First-principles data

| Formula | Case | Method | Remark | Reaction enthalpy at 298 K [eV] |
|---|---|---|---|---|
| reaction Ta((CH3)3CN)(N(CH3)2)3(g) + Si2H6(g) → TaSi2(s) + CH3C(CH2)CH3(g) + 2 CH3NCH2(g) + 2 HCN(g) + 13/2 H2(g) | - | CCSD(T) with measured sublimation enthalpies and rev-vdW-DF2's formation energy of the solid | - | 4.80 |
| the reaction MoCp(CO)2(NO)(g) + 3/2 N2H4(g) → Mo(s) + 4 HCN(g) + 3 CO(g) + 7/2 H2(g) | - | ωB97M(2) with measured sublimation enthalpies | the same calculation in ωB97M-V missed its lab check | 3.29 |
| reaction 1/2 [RhCl3]2(g) + 3/2 HCOOH(g) → Rh(s) + 3/2 CO2(g) + 3 HCl(g) | - | ωB97M(2) with measured sublimation enthalpies | the same calculation in ωB97M-V missed its lab check | -2.50 |
| TiI4(g) + 2 SiH4(g) → TiSi2(s) + 2 H2(g) + 4 HI(g) | - | CCSD(T) with measured sublimation enthalpies and rev-vdW-DF2's formation energy of the solid | - | 1.75 |
| reaction RuCp2(g) + CH3CH(CH3)OH(g) → Ru(s) + 2 CpH(g) + CH3C(CH2)OH(g) | - | ωB97M(2) with measured sublimation enthalpies | the same calculation in ωB97M-V missed its lab check | 2.01 |
| MoSi2 deposition via MoI4(g) + 3 SiH3N(CH3)2(g) → MoSi2(s) + SiI4(g) + 3 HN(CH3)2(g) + 3 H2(g) | - | ωB97M(2) with measured sublimation enthalpies and rev-vdW-DF2's formation energy of the solid | the same calculation in ωB97M-V missed its lab check | -2.99 |
| reaction RuH2(PF3)4(g) + 3 [AlH(CH3)2]2(g) → RuAl6(s) + 4 PF3(g) + 4 H2(g) + 12 CH3(g) | - | ωB97M-V with measured sublimation enthalpies and rev-vdW-DF2's formation energy of the solid | this method missed its lab check | 22.87 |
| reaction 2 [Al(CH3)2Cl]2(g) + NiCl2(g) → NiAl(s) + 3 Al(CH3)Cl2(g) + 5 CH3(g) | - | ωB97M-V with measured sublimation enthalpies and rev-vdW-DF2's formation energy of the solid | this method missed its lab check | 7.04 |
| reaction 3 Ir(acac)(CO)2(g) + 5 SiH3N(CH3)2(g) → Ir3Si5(s) + 3 CH3C(O)CHCCH2(g) + 2 CH3NCH2(g) + 3 HCN(g) + 9 CO(g) + 35/2 H2(g) | acac: acetylacetonate | ωB97M(2) with measured sublimation enthalpies and rev-vdW-DF2's formation energy of the solid | the same calculation in ωB97M-V missed its lab check | 16.20 |
| reaction CoCp(CO)2(g) + 2 SiH3CH3(g) → CoSi2(s) + C2H4(g) + 5/2 C2H2(g) + 2 CO(g) + 4 H2(g) | - | ωB97M(2) with measured sublimation enthalpies and rev-vdW-DF2's formation energy of the solid | the same calculation in ωB97M-V missed its lab check | 7.66 |
| reaction Rh(acac)(CO)2(g) + Al(C2H5)3(g) → RhAl(s) + CH3CCC(CH3)O(g) + CH3CHO(g) + 2 C2H4(g) + 2 CO(g) + 2 H2(g) | acac: acetylacetonate | ωB97M(2) with measured sublimation enthalpies and rev-vdW-DF2's formation energy of the solid | the same calculation in ωB97M-V missed its lab check | 3.02 |
| reaction TiCl4(g) + 1/2 [AlCl3]2(g) + 7/2 H2(g) → TiAl(s) + 7 HCl(g) | - | ωB97M(2) with measured sublimation enthalpies and rev-vdW-DF2's formation energy of the solid | the same calculation in ωB97M-V missed its lab check | 7.05 |